Simulation summary

crystal, symmetry, system, method, result
SnSi5C2, Cm, +3% biaxial strain in the (001) plane, r²SCAN, d_max from Si to its first coordination shell 2.433 angstrom; out-of-plane strain normal to (001) -1.847 %
AlB5N6, R32, (0001)-plane biaxial strain: +1%, revPBE+D3(BJ), CBM effective mass 0.99 m0